Simulation summary

[r2SCAN molecular dynamics] H-capped Si(110) (one H per top Si) after extra H uptake of 4.8 per nm², recoil ejection of H from the surface, kick along the outward normal to the H atom, which has 1 H-Si bond to the surface and is outermost, 1.25 nm² cell at 0 K, one trajectory after a recoil of 4.049 eV: potential energy gained by the system at time 2.03 fs = 1.12 eV, potential energy gained by the system at time 4.65 fs = 2.59 eV, potential energy gained by the system at time 8.5 fs = 3.33 eV, potential energy gained by the system at time 13.92 fs = 3.62 eV
[r2SCAN molecular dynamics] hydroxylated monoclinic HfO2(-111), with 2.3 terminal OH, 2.3 bridging OH and 2.3 H2O per nm², one impact of a neutral 50 eV Ar atom, incident along the normal, on a line that passes 1.16 Å from H 0.2 Å above the top and 1.18 Å from O 0.3 Å below the top, slab at 0 K, depths below the host's highest atom, negative above it (remark: the total energy wasn't well conserved; one trajectory, not a mean): potential energy gained by the system at time 28 fs = 8.79 eV, potential energy gained by the system at time 34.3 fs = 18.79 eV, potential energy gained by the system at time 43.5 fs = 28.17 eV, potential energy gained by the system at time 68.4 fs = 24.52 eV, potential energy gained by the system at time 108.6 fs = 27.74 eV, potential energy gained by the system at time 137.6 fs = 22.86 eV